## BaRhCuSn2 (F222, orthorhombic)
DFT (LDA) results
density of states within about 0.4 eV of the Fermi level: 0.682 states/eV per atom

## Pd4Au4Bi (C2/m, monoclinic)
DFT-PBEsol results
density of states within about 0.4 eV of the Fermi level: 0.394 states/eV per atom

## TiRh2 (Pnma)
r²SCAN+SOC results
density of states within about 0.4 eV of the Fermi level: 0.565 states/eV per atom

## GeSi4C2 (Cm, monoclinic), neutral point defect Va_Si (site 7 of 8), 42-atom cell
optB88-vdW results
density of states within about 0.4 eV of the Fermi level: 0.166 states/eV per atom

## Hf4CuZn3 (P4/mmm), neutral Hf vacancy (14-fold site), 32-atom cell
vdW-DF3-opt1 results
density of states within about 0.4 eV of the Fermi level: 0.767 states/eV per atom

## Mg2HfPd9 (P4/mmm), Zn substituting for Mg, 1 in 4
DFT (r2SCAN) results
density of states within about 0.4 eV of the Fermi level: 0.738 states/eV per atom

## PtIn2 (Fm-3m), Cd substituting for Pt, 25% Cd
hybrid DFT (HSE06) results
density of states within about 0.4 eV of the Fermi level: 0.297 states/eV per atom

## Ir2ZnAl (P4/mmm, tetragonal)
DFT (r2SCAN) results
density of states within about 0.4 eV of the Fermi level: 0.266 states/eV per atom